compound	symmetry	case	theory	remark	highest Γ-point phonon frequency [cm^-1]
ordered Cd₀.₇₅Zn₀.₂₅Te	Amm2, no. 38	-1.5% strain applied along the [100] axis	DFT (PBEsol)	without LO-TO splitting	165